Simulation summary

At the AM05 level, Ba₂AlTe₄ (P2₁/m) (remark: doubtful) shows a mean density of states in a window of roughly ±0.4 eV centred on EF of 0.053 states/eV per atom.

At the r2SCAN+SOC level, a neutral Pd vacancy (site 1 of 5) in Pd14AuBi (P4/mmm) (32-atom cell) shows a mean density of states in a window of roughly ±0.4 eV centred on EF of 1.207 states/eV per atom.

At the HSE06 level, a neutral Cu vacancy in Hf4PdCu (Cmmm) (36-atom cell) shows a mean density of states in a window of roughly ±0.4 eV centred on EF of 0.526 states/eV per atom.

At the TM level, Ca₂PdAu (P4/mmm) shows a mean density of states in a window of roughly ±0.4 eV centred on EF of 0.471 states/eV per atom.

According to MS-PBEl, nickel incorporated on the cobalt sublattice (NiCo) (6-fold site) in Hf₄Co₇Ge₆ (Im3̄m) (x_Ni = 14.3%) has a mean density of states in a window of roughly ±0.4 eV centred on EF of 0.564 states/eV per atom.

According to PBEsol, neutral antisite vanadium on the molybdenum sublattice (site 2 of 3) in V₃Mo₅N₈ (P3̄m1) (periodic cell with 32 atoms) has a mean density of states in a window of roughly ±0.4 eV centred on EF of 0.478 states/eV per atom.

According to r2SCAN, Co2NiCuAl4 (P4/mmm) has a mean density of states in a window of roughly ±0.4 eV centred on EF of 0.326 states/eV per atom, a spin polarization P close to the Fermi level of -10.61 % and a highest spin moment of any atom of 0.961 Bohr magnetons.

At the r2SCAN level, manganese incorporated on the iridium sublattice (MnIr) in Ca₂IrInN (P4/mmm) (site fraction 1/6) shows a mean density of states in a window of roughly ±0.4 eV centred on EF of 0.419 states/eV per atom, a spin polarization P close to the Fermi level of 5.87 % and a highest spin moment of any atom of 3.066 Bohr magnetons.

At the r2SCAN+SOC level, aluminum incorporated on the ruthenium sublattice (AlRu) in B2 TiRu (Pm3̄m) (site fraction 1/16) shows a mean density of states in a window of roughly ±0.4 eV centred on EF of 0.307 states/eV per atom.

According to r2SCAN, cadmium incorporated on the gallium sublattice (CdGa) (site 3 of 4) in Mg₂ZnGa₉ (P4/mmm) (site fraction 1/18) has a mean density of states in a window of roughly ±0.4 eV centred on EF of 0.325 states/eV per atom.

According to r2SCAN+rVV10, SrPt2Cd4 (P42/mnm) has a mean density of states in a window of roughly ±0.4 eV centred on EF of 0.351 states/eV per atom.

According to PBEsol, ε-tricobalt nitride has a mean density of states in a window of roughly ±0.4 eV centred on EF of 1.246 states/eV per atom, a spin polarization P close to the Fermi level of -42.99 % and a highest spin moment of any atom of 0.841 Bohr magnetons.

According to r2SCAN, Mg substituting for Ir (site 1 of 2) in FeIr3 (P4/mmm) (1 in 24) has a mean density of states in a window of roughly ±0.4 eV centred on EF of 0.883 states/eV per atom, a net magnetic moment of the simulation cell (spin only) of 0.001 Bohr magnetons and a highest spin moment of any atom of 3.097 Bohr magnetons.

According to TM, a neutral B interstitial in Zr4NbCN4 (R-3m) (30-atom cell) has a mean density of states in a window of roughly ±0.4 eV centred on EF of 0.317 states/eV per atom.

At the HLE17 level, V₄Ru₈GaSi₃ (Pmmm) shows a mean density of states in a window of roughly ±0.4 eV centred on EF of 0.578 states/eV per atom, a spin polarization P close to the Fermi level of 66.86 % and a highest spin moment of any atom of 1.745 Bohr magnetons.

According to PBEsol, a neutral Ta vacancy in Ti2TaRu4Al (R3m) (32-atom cell) has a mean density of states in a window of roughly ±0.4 eV centred on EF of 0.506 states/eV per atom.